Simulation summary

Formula  Space group  System  Theory  Remark  Result  experiment
Ag3CuIn8  P422  neutral Ag interstitial, 24-atom cell, from the pure elements  N12  doubtful: it includes the strain energy of another functional's geometry  formation energy 1.00 eV  -
Al2C  P-3m1  tin at the aluminum position, 1 of 18 replaced  r2SCAN+rVV10  -  electronic DOS in a window of about ±0.4 eV centered on the Fermi energy 0.129 states/eV per atom  -
TiZrAs2  R3m  -  r²SCAN  -  electronic DOS in a window of about ±0.2 eV centered on the Fermi energy 0.289 states/eV per atom; mean magnitude of the group velocity on the Fermi surface 2.725 10⁵ m/s  -
RePbF6  R-3  neutral rhenium self-interstitial, 32-atom host supercell, chemical potentials taken from the elemental phases  r²SCAN  doubtful  formation energy 3.78 eV  -
InAl5As6  R3  neutral As vacancy (site 3 of 4), 24-atom cell, from the pure elements  MACE-MPA-0+D3(BJ) (machine-learned potential)  -  formation energy 3.75 eV  -
Sn2Ir  Fm-3m  -  r2SCAN+SOC  -  electronic DOS in a window of about ±0.4 eV centered on the Fermi energy 0.404 states/eV per atom  -
AlZnAg2Sc4  R-3m  neutral silver on the aluminum site, 32-atom supercell  r²SCAN  -  greatest distance moved by any host atom 0.052 angstrom  -
MAX-phase GaV2C  -  aluminum at the gallium position, 1 of 8 replaced  LDA  -  electronic DOS in a window of about ±0.4 eV centered on the Fermi energy 0.580 states/eV per atom  -
CuAgF6  R-3  -  r²SCAN  doubtful  harmonic mean of the directional hole effective masses 1.362 m_e  -
strontium stannate  Imma  molybdenum at the tin position, 1 of 8 replaced  r2SCAN0  doubtful: differences from other cells or methods may come from unequal k-meshes, smearings or other settings  highest spin moment of any atom 1.268 μB  -
Hf5Bi4  I4/m  neutral Hf vacancy (13-fold site), 27-atom cell  GGA-PBEsol  -  electronic DOS in a window of about ±0.4 eV centered on the Fermi energy 0.910 states/eV per atom  -
Nb2W2S5Se3  Cm  neutral S vacancy (site 5 of 5), 24-atom cell  GFN1-xTB (tight binding)  doubtful: it relaxed to a cell whose proportions differ from the given one's by over 8%  electronic DOS in a window of about ±0.4 eV centered on the Fermi energy 0.529 states/eV per atom  -
Ge9Si5  Cm  -  HSE06  -  calculated maximum gap around the Fermi energy 1.018 eV; calculated energy gap between occupied and unoccupied states 1.018 eV  -
LiB6C  Amm2  -  rev-vdW-DF2  -  calculated maximum gap around the Fermi energy 1.391 eV; calculated energy gap between occupied and unoccupied states 1.391 eV  -
Mn4NbZr  P-3m1  -  HSE06  -  net magnetic moment μ 1.76 Bohr magnetons per atom  -
SrIrSi  P4/nmm  (100) surface, 6.1 Å film  HSE06  doubtful: it includes the strain energy of another functional's geometry  surface formation energy 1.19 J/m^2  -
Sn2CaTe3  Immm  -  r2SCAN+SOC  -  harmonic mean of the directional hole effective masses 0.113 m_e  -
SnIrMnTi  F-43m  (110) surface, thickness t = 4.4 Å  PBEsol+SOC  doubtful  net magnetic moment μ 0.73 Bohr magnetons per atom  -
NiAs-type SnPt  -  gold at the tin position, 1 of 16 replaced  GGA-PBEsol  -  substitution energy 1.33 eV  -
AlIn2Sc3N6  P-3m1  neutral aluminum on the scandium site (site 1 of 2), 36-atom supercell  GGA-PBEsol  -  calculated maximum gap around the Fermi energy 1.597 eV; calculated energy gap between occupied and unoccupied states 1.597 eV  -
CdPb5S6  P-3m1  gallium at the cadmium position, 1 of 4 replaced  DD-PBE0  doubtful  total magnetic moment per cell 0.500 μB; highest spin moment of any atom 0.134 μB  -
ScNaS2  R-3m  -  r²SCAN  -  E_form -2.05 eV atom⁻¹  -
GaAg6Au5  Immm  (001) surface, thickness t = 11.9 Å  HSE06  -  electronic DOS in a window of about ±0.2 eV centered on the Fermi energy 0.271 states/eV per atom  -
Pb3S2Se  P4/mmm  aluminum at the lead position (next to 5 S and 1 Se), 1 of 12 replaced  r²SCAN  doubtful  substitution energy -0.26 eV  -
KCNSe  P21/c  (010) surface, 7.5 Å film  r²SCAN  -  electron affinity χ 1.29 eV  -
chalcopyrite silver aluminum sulfide  I-42d  mercury at the silver position, 1 of 8 replaced  r²SCAN  -  unit-cell parameter a 5.791 angstrom; lattice constant c 10.30 angstrom; average nearest-neighbor distance at the 4-coordinate dopant site 2.742 angstrom; volumetric strain based on volume per atom 1.652 %  -
SnS  Cmc21  sheet, 2 layers  HSE06  -  calculated minimum direct band gap 2.062 eV  bulk SnS (orthorhombic, Pnma): smallest direct gap 1.3 eV (approximate)
HgPdCs2Cl6  I4/mmm  (100) surface, thickness t = 3.7 Å  optB88-vdW  -  ionization potential 5.58 eV  -
PtCo3  I4/mmm  neutral platinum vacancy, 32-atom supercell  r²SCAN  -  average outward displacement of the defect's nearest neighbors -0.090 angstrom; greatest distance moved by any host atom 0.102 angstrom  -
Sn2HfGeO8  Cmmm  -  HSE06  -  electron effective mass 0.30 m_e  -
CoRu2  P-3m1  -  r²SCAN  -  unit-cell parameter a 2.652 angstrom; lattice constant c 6.362 angstrom  -
Zr3HfS8  R-3m  2D form, 2-layer slab  LDA  -  ionization potential 6.32 eV  -